Calculated properties

DFT-HSE06 run on Al3Cu4Ir3(100) surface (space group P2/m, no. 10), t_film = 5.6 Å (remark: doubtful: it includes the strain energy of another functional's geometry) finished: γ_surf = 1.9 J/m²
DFT-PBEsol run on GaPdBa (space group P63/mmc, no. 194) finished: N(E) within ~0.4 eV of E_F = 0.756 states/eV per atom
DFT-PBEsol run on Co2N, (100) film, about 8 Å thick, with Zn for the outermost Co finished: electron work function = 4.4 eV
AM05 run on NaCuBrI (space group P3m1), (11-20) surface, 6.5 Å film finished: E_vac − E_VBM = 5.2 eV
PBEsol+DMFT run on Al2Ru (space group I4/mmm, no. 139), substitutional Pd impurity at the Al site, 25% Pd-doped finished: largest screened d-shell local moment in the paramagnetic phase = 0.159 Bohr magnetons, largest instantaneous d-electron local moment = 1.416 Bohr magnetons
DFT-PBEsol run on copper germanide (space group P63/mmc, no. 194), substitutional Ni impurity at the Cu site, sublattice concentration 1/18 finished: ΔE_sub = -0.3 eV
r²SCAN+SOC run on AlCuPtTi (space group F-43m, no. 216) finished: ΔH_f = -0.8 eV/atom
PBE0 run on Fe2TiBa3O9 (space group P-3m1, no. 164), neutral Fe vacancy, 30-atom supercell finished: net μ_spin per cell = 10 Bohr magnetons, largest on-site spin moment = 2.620 Bohr magnetons